First-principles data

formula  space group  case  method  remark  result
non-crystalline In–Ga–Zn oxide with [In]:[Ga]:[Zn] = 1:3:2  -  Ga atom (neighbours O at 1.81, 1.82 and 1.86 Å; H at 1.67 Å; nearest metal Zn at 2.85 Å; 1.67 Å from the defect) at an O vacancy holding one H (charge +1; as H on metal; the missing O was bonded to 2 Ga and 1 Zn; nearest metals Ga at 1.8 Å, Ga at 1.9 Å, Zn at 2.2 Å, Ga at 2.9 Å and Zn at 3.4 Å)  LAK ΔSCF on r2SCAN geometries  not checked against measurements; a learned potential made the glass; without the cell's charged background, about 0.2 eV higher per unit of positive charge  Ga 2p binding energy relative to the average for gallium in the defect-free film 0.58 eV
reaction Ir(cod)(Cp)* → Ir(Cp)* + cod* on Ir(111) precovered with 7.4 O per nm²  -  1.61 nm² cell, cod: 1,5-cyclooctadiene  RPBE//rev-vdW-DF2  any barrier to entering the layer is left out; DFT didn't follow the whole path  apparent activation barrier, referenced to the gas-phase reactant 1.51 eV
HfF4(100) with one added HfF4 unit  -  reaction Hf* + CO(g) → Hf(CO)* at the added Hf atom (originally bonded to 6 F), 1.52 nm² cell  rev-vdW-DF2//r2SCAN+rVV10  not checked against measurements  energy change on ligand uptake -0.46 eV
α-cristobalite SiO2(101) surface with 4.9 single silanol groups per nm²  -  band of the O-H stretch of weakly hydrogen-bonded OH bonded to Si (one mode per cell) at the reacting site after the step Si-O-H* + HfCl4 → Si-O-HfCl3* + HCl (earlier: SiCl4 binds at O-H and loses Cl as HCl, then H2O replaces the grafted group's Cl with OH, releasing HCl (three times)), 1.6 nm² supercell  PBEsol  the product may have lower forms  average bond length for the stretching mode 0.992 Å
Mo(110)/w-Al0.67Sc0.33N(0001)/Mo(110) capacitor in short circuit  -  8 cation planes thick, ordered alloy with zigzag chains of the rarer cation, bcc Mo strained to fit the film, abrupt single-domain model, with Nb in place of the metal of the electrode's first plane at its top interface, polarized away from the top interface, planes counted from the interface that the polarization points away from  r2SCAN+rVV10  not checked against measurements  local density of states at the Fermi energy in cation plane 7 0.012 per eV per cation; local density of states at the Fermi energy in cation plane 8 0.058 per eV per cation
Hf2Si  I4/mcm  anti-site disordering, degree of long-range order η = 0.74, 1 for perfect order, 0 for a random alloy  PBEsol  -  density 11.5 g/cm³; volume change relative to the perfect crystal with the same number of lattice sites (uncertainty at least 0.5 percentage points) 2.2 %
hydrogen interstitial defect in amorphous In-Ga-Mg oxide of metal composition In:Ga:Mg = 1:1:1  -  -  HISS + transition-state theory with r2SCAN prefactors  a learned potential made the glass; the activation energy is too high, to judge by measurements on In-Ga-Zn oxides  standard deviation over samples of Ea for defect diffusion, charge state +1, T from 100 to 400 °C 0.35 eV
hydroxylated alpha-phase Al2O3 (0001) with 15.3 × 10¹⁴ bridging OH groups per cm²  -  O atom (in C4H10O2Sb; bonded to C and Sb; accepting an H bond from O; one of 2 alike) of the adsorbed product of the step O-H* + Sb(OEt)3 → O-Sb(OEt)2* + EtOH, coverage = 0.73/nm2  r2SCAN on r2SCAN+rVV10 geometries  the product may have lower forms; less sure, as electrons probably drifted into a level that the hole pulls down  Q_Bader of O (final state, incl. core-hole charge) -0.72 e; adsorbate Bader electron gain in the core-hole state (overstates charge transfer) 0.18
wurtzite BeO  P63mc  C at the Be position (C_Be), q = -2, C relaxed off-site to a vacancy–interstitial-like geometry, no electron–phonon scattering, isotropic average  HSE06 (partly with r2SCAN force constants) + T-matrix and Boltzmann transport  the same calculation in r2SCAN missed its lab check on dopants that give free carriers; the defect's scattering is probably a little low  κ_lat(300 K) at a defect concentration of 1×10¹⁷ cm⁻³ 381 W/(m·K); 300 K lattice thermal conductivity at a defect density of 1E18 cm-3 372 W/(m·K); phonon thermal conductivity at 300 K and a defect density of 1 × 10¹⁹ cm⁻³ 301 W/(m·K); lattice thermal conductivity at 300 K for a defect concentration of 1 × 10²⁰ cm⁻³ 128 W/(m·K); 300 K lattice thermal conductivity at a defect density of 1E21 cm-3 37.1 W/(m·K)
gas-phase abstraction reaction of W(CH3)6 with CH3 to give W(CH2)(CH3)5 and CH4  -  -  PBE0-D3(BJ)//ωB97X-D3(BJ)  the same calculation in ωB97M-V missed its lab check on activation energies  ΔH‡ (298 K, doublet path, vs. separated reactants) 16.4 kJ mol⁻¹
interstitial Si atom in the vicinity of the SiO2/Si3N4 interface  -  2.4 Å into the amorphous Si3N4 layer from interface #1, charge-+2 geometry bonded to 2 N + 1 O + 1 Si, charge--2 geometry bonded to 2 N + 1 Si  TASK  one site in one model; includes a wider rearrangement of the stack; the defect moves or rebonds away from this site; its depth differs with its charge; the same calculation in HSE06 missed its lab check  defect level (0/-2) above EV of a-Si3N4 3.06 eV
reaction SiH3CH3* → CH3* + SiH3* on Ru/Si-terminated CsCl-type RuSi(110) precovered with 6.2 CO per nm²  -  0.97 nm² surface supercell  harmonic transition-state theory on r2SCAN+rVV10//rev-vdW-DF2  the same calculation in rev-vdW-DF2 missed its lab check on clean surfaces' barriers; it may split as it lands; the surface itself rearranges  log10 of the forward rate coefficient in s⁻¹ at 200 °C -3.9; log10 of the forward rate coefficient in s⁻¹ at 300 °C -1.0; log10 of the forward rate coefficient in s⁻¹ at 400 °C 0.9
the gas-phase dissociation TeMe(NHtBu)⁻ → Te(NHtBu)⁻ + CH3  -  -  ωB97M-V//ωB97X-D3(BJ)  not checked against measurements  energy change on dissociation at 0 K 0.61 eV
elementary step SiHI2* → SiHI* + I* on the Si-terminated (210) surface of HfSi (cell with b < c < a)  -  -  harmonic transition-state theory on r2SCAN+rVV10//rev-vdW-DF2  the same calculation in rev-vdW-DF2 missed its lab check on barriers  base-10 logarithm of the per-site reverse rate constant in s⁻¹ at 300 °C and unit coverages 9.0
lone Y ad-atom on Ru(0001)  -  -  PBEsol  the same calculation in r2SCAN+rVV10 missed its lab check on metal adatoms  Ead, free-atom reference (negative for exothermic adsorption) -6.367 eV
non-crystalline In–Ga–Zn oxide with [In]:[Ga]:[Zn] = 4:1:1  -  O atom (neighbours In at 2.04 Å (which has 4 O), In at 2.07 Å (5 O), In at 2.15 Å (5 O); 2.82 Å from the defect) at interstitial H (charge -1; as H on metal; nearest metals Zn at 1.7 Å, In at 1.8 Å, Ga at 2.8 Å, In at 3.3 Å and In at 3.4 Å)  r2SCAN ΔSCF  not checked against measurements; a learned potential made the glass; usually not the lowest form at this charge; without the cell's charged background, about 0.2 eV higher per unit of positive charge  O 1s binding energy relative to the average for oxygen in the defect-free film -0.10 eV
SiH3(NMe2) adsorbed on bare Ni(100)  -  coverage 1.04 per nm², reacted: split into SiC2H6N (on Ni) and 3 × H (on Ni), 3 Si-H bonds opened  r2SCAN+rVV10  this method missed its lab check  adsorption energy of the reacted state relative to the gas-phase molecule (negative if exothermic) -4.19 eV
Mo atom dissolved interstitially in amorphous TiSi2O6  -  mean of per-cell minimum-energy sites  r2SCAN+rVV10 on r2SCAN geometries  not checked against measurements; a learned potential made the glass  E(3+/2+) - E_VBM 1.70 eV; E(2+/+) - E_VBM 2.45 eV
amorphous ternary oxide containing gallium and zinc in a mole ratio of 1 to 5  -  O atom (neighbours Zn at 1.79 Å (which has 3 O), Zn at 1.91 Å (4 O), Zn at 1.91 Å (4 O); 3.02 Å from the defect) at an O vacancy (charge 0; the missing O was bonded to 1 Ga and 2 Zn; nearest metals Ga at 1.5 Å, Zn at 1.5 Å, Zn at 2.2 Å, Zn at 3.2 Å and Zn at 3.6 Å)  LAK on r2SCAN geometries  such values missed their lab check; a learned potential made the glass  C_Q(¹⁷O) 3.32 MHz; EFG asymmetry parameter η 0.89
hexagonal La2O3  -  O self-interstitial (O_i), μ_tot(q = 0) = 0 μB, μ_tot(q = -1) = 1 μB, q = -1 in a metastable atomic configuration  r2SCAN + one-dimensional multiphonon theory with HSE06 coupling  one charge is never the lowest (negative U); depends on the cell's size; from an extrapolated curve; such values missed their lab check badly, and real capture can be far faster  direct non-radiative multiphonon capture cross-section for electrons at 300 K, defect initially in charge state 0 4.3e-17 cm²
post-reactive complex for Ru(CH3)F4 + Al(CH3)3 → Ru(CH3)2F3 + Al(CH3)2F (ligand exchange, gas phase)  -  quartet state  ωB97M-V//ωB97X-D3(BJ)  not checked against measurements  ΔH(298 K) relative to separated reactants -279.8 kJ mol⁻¹
isolated Hf adatom on an h-BN monolayer  -  -  PBEsol  the same calculation in r2SCAN+rVV10 missed its lab check on barriers  adatom migration barrier for hopping in the most favourable direction 0.192 eV
the reactant complex of the gas-phase ligand exchange Ta((CH3)3CN)(N(CH3)2)3 + Al(CH3)2Cl → Ta((CH3)3CN)(N(CH3)2)2Cl + Al(N(CH3)2)(CH3)2  -  singlet  r2SCAN-D4//ωB97X-D3(BJ)  not checked against measurements  ΔH(298 K) relative to separated reactants -151.8 kJ mol⁻¹
acetylacetone (enol) adsorbed on GaN(10-10), with one NH2 on each top Ga and one H on each top N  -  coverage 1.01 × 10¹⁴ cm⁻², molecular state  rev-vdW-DF2//r2SCAN+rVV10  not checked against measurements; at best metastable, as a reacted form is lower in r2SCAN+rVV10  energy of adsorption, negative when adsorption is favorable -0.47 eV
bare wurtzite ZnO(10-10)  -  reaction NH3 → NH2* + H* (dissociative adsorption), 1.34 nm² surface cell  HSE06-D3(BJ)//r2SCAN+rVV10  -  calculated thin-slab band gap including surface states before the reaction 2.51 eV; energy of the slab's highest occupied state with respect to vacuum prior to reaction -6.72 eV; energy of the slab's lowest unoccupied state relative to the vacuum level before reaction -4.21 eV; calculated thin-slab Eg at the TS including surface states 2.54 eV; calculated HOMO–LUMO gap of the thin slab with adsorbed reaction products (including surface states) 2.34 eV
reactant complex of the gas-phase protolysis Pt(acac)2 + H2O2 → Pt(acac)(OOH) + Hacac  -  singlet; Hacac: acetylacetone (enol), acac: acetylacetonate  ωB97X-D3(BJ)  -  Pt–O distance (bond broken in the reaction) 1.99 Å; Mayer bond order of the Pt–O bond broken in the reaction 1.18; H–O distance (bond broken in the reaction) 0.98 Å; Mayer bond order of the H–O bond broken in the reaction 0.96; Pt–O separation for the bond created by the reaction 4.08 Å; MBO of the Pt–O bond that forms in the reaction 0.00
TaCl5 adsorbed on Si-terminated TaSi2(10-12) precovered with 3.9 N(CH3)2 per nm²  -  1.53 nm² cell  rev-vdW-DF2  this method missed its lab check on clean surfaces  Ead (negative = bound) -0.65 eV
amorphous Si3N4 with 4.3 NH2 and 4.3 NH per nm²  -  C atom (in a molecule with no bond to the surface; bonded to 2 H and 2 C; 1.5 Å above the adsorbate-free surface's top heavy atom) of intact adsorbed Ru(EtCp)2, coverage 0.86 per nm²  PBEsol ΔSCF on r2SCAN+rVV10 geometries  not checked against measurements; one small patch, and a learned potential made the glass; the surface is metastable, as it has a lower form  core-level C 1s binding-energy shift (relative to C bonded to 2 H and 2 C in gaseous Ru(EtCp)2) -1.50 eV
a-ZrO2  -  reaction Zr-O + H2S → Zr-SH + H-O of one molecule with one Zr-O bond, bond selected as typical, Zr–O distance 2.04 Å, first shell of 6 O for the attacked Zr and 3 Zr for the leaving O, Zr–O–Zr angles involving the bond 106°, 142°  PBE0-D3(BJ) on r2SCAN+rVV10 geometries  barely checked against measurements; a learned potential made the glass; other bonds change too; probably about 0.2 eV too low, to judge by coupled cluster on molecules; the search is unsure in glasses with a metal; the attacked bond doesn't fully break  reaction barrier measured from the free molecule and the empty glass 2.71 eV; activation barrier ΔE‡ referenced to the molecule's most stable precursor state at the bond 0.74 eV
surface reaction SiIN(CH3)2* → N(CH3)2* + SiI* on tetragonal MoSi2(110) (Mo/Si termination)  -  -  harmonic transition-state theory on optB88-vdW//rev-vdW-DF2  the same calculation in rev-vdW-DF2 missed its lab check on barriers; an adsorbate has partly split  log10 of the forward rate coefficient in s⁻¹ at 200 °C 3.5; log10 of the forward rate coefficient in s⁻¹ at 300 °C 5.3; log10 of the forward rate coefficient in s⁻¹ at 400 °C 6.5
amorphous In-Ga oxide (In:Ga = 1:1)  -  Ga atom (bonded to 4 O; 3.70 Å from the defect) at an O vacancy holding one H (charge +1; as H on metal; the missing O was bonded to 1 In and 2 Ga; nearest metals Ga at 1.6 Å, In at 2.1 Å, Ga at 2.1 Å, In at 3.5 Å and Ga at 3.7 Å)  HSE06 on r2SCAN geometries  such values missed their lab check; a learned potential made the glass  quadrupole interaction constant C_Q of the ⁷¹Ga nucleus 33.0 MHz
argutite (GeO2)  -  Fe at the Ge position (Fe_Ge), charge -1, spin 5/2, about D2h symmetry, nucleus: Ge with 6 O at 1.84 to 1.93 Å, 2.87 Å from the atom with the most spin, mean of 2 alike  HSE06  the isotropic part lacks core polarization  isotropic ⁷³Ge hyperfine constant -0.75 MHz; b(⁷³Ge) (hyperfine tensor with A∥ = a + 2b) -0.12 MHz